Computed values

- Pb2GeSiO6 in P21/m: r²SCAN formation enthalpy -1.97 eV per atom